Task: estimate the r2SCAN result for Zr2PtAu (P21/m).
Answer: Zr 4d partial density of states at the Fermi level per eV per Zr atom 0.87, Pt 5d partial density of states at the Fermi level per eV per Pt atom 0.13 and Au 5d partial density of states at the Fermi level per eV per Au atom 0.096

Task: estimate the r2SCAN result for Ni2RhZn3 (Cmmm).
Answer: absorption cross section per particle volume (C_abs/V) for a small sphere immersed in water, 400 to 700 nm 22 μm²/μm³ and absorption cross section per particle volume (C_abs/V) for a small sphere immersed in water, 700 to 1350 nm 5.2 μm²/μm³

Task: estimate the r2SCAN+U result for orthorhombic KU3O9 (Cmmm, orthorhombic).
Answer: ΔEf -3.2 eV atom⁻¹

Q: What does r2SCAN give for orthorhombic ZrRuB4 (Cmmm, orthorhombic)?
A: The ħω_p (intraband, unscreened) is 4.28 eV, the lowest principal unscreened plasma frequency is 3.76 eV, the first (lowest) plasmon energy is 22.86 eV, the solar absorptance of an opaque sample is 45 %, the T_vis of a 10 nm film is 23 % and the width of the photon-energy range with hyperbolic dispersion is 0.00 eV.